Computed values

Crystal; System; Theory; Remark; Result
OH-terminated α-cristobalite SiO₂(101) with 4.9 single Si-OH groups per nm²; band of the C-H stretch of CH bonded to two C and Hf (8 modes per cell) at the reacting site after the step O-H* + Hf(MeCp)2Me(OMe) → O-Hf(MeCp)2(OMe)* + CH4, A_cell = 1.6 nm²; DFT (PBEsol); "not checked against measurements; the product may have lower forms; rough, from few k-points"; infrared intensity (per cell, summed over both in-plane directions) 80 km/mol
otherwise H-covered Si(001)-2×1; band of the antisymmetric Si-H stretch of SiH3 bonded to Ge (4 modes per cell) at the reacting site after the step Si2H6(g) → SiH3* + SiH3* (at neighbouring atoms of two dimers in one row (bare Ge and bare Ge)), 2.4 nm² cell; DFT (PBEsol); "not checked against measurements; the product may have lower forms; rough, from few k-points"; infrared intensity (per cell, summed over both in-plane directions) 360 km/mol
β-Si3N4(0001) with 6.0 NH2 and 6.0 NH per nm²; "band of the scissor of NH2 bonded to Si (mixed with the antisymmetric deformation of CH3 bonded to N; one mode per cell) at the reacting site after the step N-H* + SiMe2(NMe2)2 → N-SiMe(NMe2)2* + CH4, 1.5 nm² cell"; r2SCAN+rVV10; "not checked against measurements; the product may have lower forms"; infrared intensity (per cell, field normal to the surface) 7.2 km/mol